compound & symmetry & system & functional & result \\
\hline
tetragonal BeK$_{3}$F$_{5}$ & I4/mcm & - & a learned potential, on slabs that it relaxed and DFT didn't & area-weighted surface energy of the Wulff shape (MLIP-relaxed slabs, no DFT relaxation) 0.43 J/m2; percentage area of the dominant form in the equilibrium habit, from slabs optimised with a machine-learned interatomic potential and not DFT 46 %; flatness of the equilibrium crystal shape from slabs relaxed with a machine-learning potential rather than DFT 1; elongation of the Wulff polyhedron based on surface slabs relaxed by a machine-learned force field instead of DFT 1.17; sphericity Ψ of the Wulff construction from slabs optimized with a machine-learned interatomic potential and not with DFT 0.93 \\
tetragonal Sc$_{3}$CaSiAs & P4/nmm & - & a learned potential, on slabs that it relaxed and DFT didn't & area-weighted surface energy of the Wulff shape (MLIP-relaxed slabs, no DFT relaxation) 0.97 J/m2; percentage area of the dominant form in the equilibrium habit, from slabs optimised with a machine-learned interatomic potential and not DFT 43 %; flatness of the equilibrium crystal shape from slabs relaxed with a machine-learning potential rather than DFT 1.81; elongation of the Wulff polyhedron based on surface slabs relaxed by a machine-learned force field instead of DFT 1; sphericity Ψ of the Wulff construction from slabs optimized with a machine-learned interatomic potential and not with DFT 0.87 \\
tetragonal Sn$_{4}$Ni$_{20}$CsTe$_{8}$ & P4/mmm & - & a learned potential, on slabs that it relaxed and DFT didn't & area-weighted surface energy of the Wulff shape (MLIP-relaxed slabs, no DFT relaxation) 0.35 J/m2; percentage area of the dominant form in the equilibrium habit, from slabs optimised with a machine-learned interatomic potential and not DFT 76 %; flatness of the equilibrium crystal shape from slabs relaxed with a machine-learning potential rather than DFT 6.01; elongation of the Wulff polyhedron based on surface slabs relaxed by a machine-learned force field instead of DFT 1; sphericity Ψ of the Wulff construction from slabs optimized with a machine-learned interatomic potential and not with DFT 0.57 \\
tetragonal Pd$_{9}$Se & P4/nmm & - & a learned potential, on slabs that it relaxed and DFT didn't & area-weighted surface energy of the Wulff shape (MLIP-relaxed slabs, no DFT relaxation) 0.70 J/m2; percentage area of the dominant form in the equilibrium habit, from slabs optimised with a machine-learned interatomic potential and not DFT 74 %; flatness of the equilibrium crystal shape from slabs relaxed with a machine-learning potential rather than DFT 5.3; elongation of the Wulff polyhedron based on surface slabs relaxed by a machine-learned force field instead of DFT 1; sphericity Ψ of the Wulff construction from slabs optimized with a machine-learned interatomic potential and not with DFT 0.60 \\
tetragonal ScSrSb & P4/nmm & - & a learned potential, on slabs that it relaxed and DFT didn't & area-weighted surface energy of the Wulff shape (MLIP-relaxed slabs, no DFT relaxation) 0.67 J/m2; percentage area of the dominant form in the equilibrium habit, from slabs optimised with a machine-learned interatomic potential and not DFT 40 %; flatness of the equilibrium crystal shape from slabs relaxed with a machine-learning potential rather than DFT 1.8; elongation of the Wulff polyhedron based on surface slabs relaxed by a machine-learned force field instead of DFT 1; sphericity Ψ of the Wulff construction from slabs optimized with a machine-learned interatomic potential and not with DFT 0.87 \\
monoclinic Ba$_{3}$BeO$_{5}$ & P2$_{1}$ & - & a learned potential, on slabs that it relaxed and DFT didn't & area-weighted surface energy of the Wulff shape (MLIP-relaxed slabs, no DFT relaxation) 0.61 J/m2; percentage area of the dominant form in the equilibrium habit, from slabs optimised with a machine-learned interatomic potential and not DFT 28 %; flatness of the equilibrium crystal shape from slabs relaxed with a machine-learning potential rather than DFT 1.36; elongation of the Wulff polyhedron based on surface slabs relaxed by a machine-learned force field instead of DFT 1.41; sphericity Ψ of the Wulff construction from slabs optimized with a machine-learned interatomic potential and not with DFT 0.87 \\
orthorhombic Zr$_{5}$ScGeN$_{2}$Te & Pmmn & - & a learned potential, on slabs that it relaxed and DFT didn't & area-weighted surface energy of the Wulff shape (MLIP-relaxed slabs, no DFT relaxation) 1.72 J/m2; percentage area of the dominant form in the equilibrium habit, from slabs optimised with a machine-learned interatomic potential and not DFT 25 %; flatness of the equilibrium crystal shape from slabs relaxed with a machine-learning potential rather than DFT 1.31; elongation of the Wulff polyhedron based on surface slabs relaxed by a machine-learned force field instead of DFT 1.17; sphericity Ψ of the Wulff construction from slabs optimized with a machine-learned interatomic potential and not with DFT 0.93 \\
hexagonal Al$_{3}$BaK$_{2}$Si$_{3}$ & P6$_{3}$/mcm & face: (0 0 1) & a learned potential, on slabs that it relaxed and DFT didn't & area-weighted surface energy of the Wulff shape (MLIP-relaxed slabs, no DFT relaxation) 0.79 J/m2; percentage area of the dominant form in the equilibrium habit, from slabs optimised with a machine-learned interatomic potential and not DFT 29 %; flatness of the equilibrium crystal shape from slabs relaxed with a machine-learning potential rather than DFT 1.27; elongation of the Wulff polyhedron based on surface slabs relaxed by a machine-learned force field instead of DFT 1; sphericity Ψ of the Wulff construction from slabs optimized with a machine-learned interatomic potential and not with DFT 0.96; area fraction of {001} facets in the Wulff shape (MLIP-relaxed slabs, no DFT relaxation) 16 % \\
Li3GaN2 & Ia-3 & - & a learned potential, on slabs that it relaxed and DFT didn't & area-weighted surface energy of the Wulff shape (MLIP-relaxed slabs, no DFT relaxation) 1.04 J/m2; percentage area of the dominant form in the equilibrium habit, from slabs optimised with a machine-learned interatomic potential and not DFT 100 %; flatness of the equilibrium crystal shape from slabs relaxed with a machine-learning potential rather than DFT 1; elongation of the Wulff polyhedron based on surface slabs relaxed by a machine-learned force field instead of DFT 1; sphericity Ψ of the Wulff construction from slabs optimized with a machine-learned interatomic potential and not with DFT 0.85 \\
trigonal ScGdTeO$_{6}$ & P321 & - & a learned potential, on slabs that it relaxed and DFT didn't & area-weighted surface energy of the Wulff shape (MLIP-relaxed slabs, no DFT relaxation) 1.49 J/m2; percentage area of the dominant form in the equilibrium habit, from slabs optimised with a machine-learned interatomic potential and not DFT 59 %; flatness of the equilibrium crystal shape from slabs relaxed with a machine-learning potential rather than DFT 1.05; elongation of the Wulff polyhedron based on surface slabs relaxed by a machine-learned force field instead of DFT 1; sphericity Ψ of the Wulff construction from slabs optimized with a machine-learned interatomic potential and not with DFT 0.95 \\
rhombohedral Mo$_{4}$K$_{3}$O$_{12}$ & R$\bar{3}$ & - & a learned potential, on slabs that it relaxed and DFT didn't & area-weighted surface energy of the Wulff shape (MLIP-relaxed slabs, no DFT relaxation) 0.29 J/m2; percentage area of the dominant form in the equilibrium habit, from slabs optimised with a machine-learned interatomic potential and not DFT 82 %; flatness of the equilibrium crystal shape from slabs relaxed with a machine-learning potential rather than DFT 1; elongation of the Wulff polyhedron based on surface slabs relaxed by a machine-learned force field instead of DFT 2.58; sphericity Ψ of the Wulff construction from slabs optimized with a machine-learned interatomic potential and not with DFT 0.79 \\
tetragonal TaHfBa$_{2}$KO$_{7}$ & P4/mmm & - & a learned potential, on slabs that it relaxed and DFT didn't & area-weighted surface energy of the Wulff shape (MLIP-relaxed slabs, no DFT relaxation) 0.76 J/m2; percentage area of the dominant form in the equilibrium habit, from slabs optimised with a machine-learned interatomic potential and not DFT 56 %; flatness of the equilibrium crystal shape from slabs relaxed with a machine-learning potential rather than DFT 2.53; elongation of the Wulff polyhedron based on surface slabs relaxed by a machine-learned force field instead of DFT 1; sphericity Ψ of the Wulff construction from slabs optimized with a machine-learned interatomic potential and not with DFT 0.77 \\
monoclinic Ta$_{2}$AlGd$_{2}$CsO$_{10}$ & P2$_{1}$/c & - & a learned potential, on slabs that it relaxed and DFT didn't & area-weighted surface energy of the Wulff shape (MLIP-relaxed slabs, no DFT relaxation) 0.70 J/m2; percentage area of the dominant form in the equilibrium habit, from slabs optimised with a machine-learned interatomic potential and not DFT 65 %; flatness of the equilibrium crystal shape from slabs relaxed with a machine-learning potential rather than DFT 3.48; elongation of the Wulff polyhedron based on surface slabs relaxed by a machine-learned force field instead of DFT 1.02; sphericity Ψ of the Wulff construction from slabs optimized with a machine-learned interatomic potential and not with DFT 0.70 \\
ZnSb2O4 & Pbcm & - & a learned potential, on slabs that it relaxed and DFT didn't & area-weighted surface energy of the Wulff shape (MLIP-relaxed slabs, no DFT relaxation) 0.37 J/m2; percentage area of the dominant form in the equilibrium habit, from slabs optimised with a machine-learned interatomic potential and not DFT 46 %; flatness of the equilibrium crystal shape from slabs relaxed with a machine-learning potential rather than DFT 1.13; elongation of the Wulff polyhedron based on surface slabs relaxed by a machine-learned force field instead of DFT 2.65; sphericity Ψ of the Wulff construction from slabs optimized with a machine-learned interatomic potential and not with DFT 0.74 \\
tetragonal Fe$_{5}$Sb$_{4}$ & I4/m & - & a learned potential, on slabs that it relaxed and DFT didn't & area-weighted surface energy of the Wulff shape (MLIP-relaxed slabs, no DFT relaxation) 0.88 J/m2; percentage area of the dominant form in the equilibrium habit, from slabs optimised with a machine-learned interatomic potential and not DFT 55 %; flatness of the equilibrium crystal shape from slabs relaxed with a machine-learning potential rather than DFT 1; elongation of the Wulff polyhedron based on surface slabs relaxed by a machine-learned force field instead of DFT 1.79; sphericity Ψ of the Wulff construction from slabs optimized with a machine-learned interatomic potential and not with DFT 0.89 \\
Ti3Mo2Si3C & P63/mcm & face: (0 0 1) & a learned potential, on slabs that it relaxed and DFT didn't & area-weighted surface energy of the Wulff shape (MLIP-relaxed slabs, no DFT relaxation) 2.72 J/m2; percentage area of the dominant form in the equilibrium habit, from slabs optimised with a machine-learned interatomic potential and not DFT 36 %; flatness of the equilibrium crystal shape from slabs relaxed with a machine-learning potential rather than DFT 1.02; elongation of the Wulff polyhedron based on surface slabs relaxed by a machine-learned force field instead of DFT 1; sphericity Ψ of the Wulff construction from slabs optimized with a machine-learned interatomic potential and not with DFT 0.97; area fraction of {001} facets in the Wulff shape (MLIP-relaxed slabs, no DFT relaxation) 3 % \\